Calculated properties

According to r2SCAN+rVV10 with HSE06 band edges, Cmcm Ca3VN3(001) on I-42d MgGeP2(110) has a barrier height for holes going from the film to the substrate of -0.0808 eV and a barrier height for electrons going from the substrate to the film of -0.259 eV.
At the r2SCAN+rVV10 level, Ca4Bi2O(001) [I4/mmm] on a MgAl2Se4(0001) [R-3m] substrate, coincidence cell 2 shows a work per unit area to separate the interface into two free surfaces of 0.245 J/m^2, a shortest interfacial contact distance of 3.46 angstrom and an interface dipole potential of 0.169 eV.
At the r2SCAN+rVV10 with HSE06 band edges level, a film of V2MoO8(010) [Cmm2] on TiO2(101) [I41/amd], coincidence cell 2 shows a barrier height for holes going from the film to the substrate of 0.777 eV and a barrier height for electrons going from the substrate to the film of -0.868 eV.
At the r2SCAN+rVV10 level, W(110) [Im-3m] on a HfO2(100) [P42/nmc] substrate, coincidence cell 2 shows a shortest interfacial contact distance of 2.05 angstrom and an interface dipole potential of 2.09 eV.
At the r2SCAN+rVV10 level, PtSb(10-10) [P63/mmc] on a ZnSnP2(101) [I-42d] substrate shows a shortest interfacial contact distance of 2.35 angstrom and an interface dipole potential of 0.320 eV.
According to r²SCAN, a-Al2O3 with a CaRu metal gate (remark: a learned potential made the glass) has a work function Φ of the detached electrode of 2.71 eV and an unrelaxed W_sep of 2.08 J/m^2.
According to r2SCAN+rVV10 with HSE06 band edges, a film of Al(100) [Fm-3m] on BaSe(100) [Fm-3m], coincidence cell 2 (remark: this method failed a lab check: a barrier's change between two metals on one substrate) has an n-type SBH of 0.775 eV and a p-type SBH of 1.89 eV.
According to a dielectric-dependent hybrid+SOC, the junction between β-AlGaO3 and β-Ga2O3, coherently strained to (−201)-oriented β-Ga2O3 has a barrier height for electrons going from the first layer to the second layer of -0.850 eV, a calculated band gap of the first layer of 6.05 eV and a calculated band gap of the second layer of 5.05 eV.
According to r2SCAN+rVV10, P63/mmc Nd(0001) on I4/mmm Y2BiO2(101) has a work per unit area to separate the interface into two free surfaces of 1.96 J/m^2, a shortest interfacial contact distance of 2.21 angstrom and a ΔΦ (film relative to the substrate) of -0.346 eV.
According to r2SCAN+rVV10 with HSE06 band edges, a film of RbTbSe2(0001) [R-3m] on ZnSnAs2(110) [I-42d] (remark: 4f levels left out) has a barrier height for holes going from the film to the substrate of 0.263 eV and a barrier height for electrons going from the substrate to the film of 2.16 eV.
At the r2SCAN+rVV10 level, RhSi(100) [P213] on a MgTi2O5(001) [Cmcm] substrate (remark: this method failed a lab check: work of separation) shows a work per unit area to separate the interface into two free surfaces of 1.11 J/m^2.
According to r²SCAN, a (010) slab of Ca3Hg intermetallic (space group Pnma, No. 62) has an E_vac − EF of 2.6 eV.